DFT results

When a surface O atom (bonded to 3 Hf; 3.4 Å below the surface's top heavy atom; one of 6 alike) of OH-terminated amorphous HfO2 (6.7 OH nm⁻²) is calculated with r2SCAN+rVV10 (remark: one small patch, and a learned potential made the glass), the shortest O–Hf bond length is 1.99 angstrom and the largest bond length d(O–Hf) is 2.20 angstrom.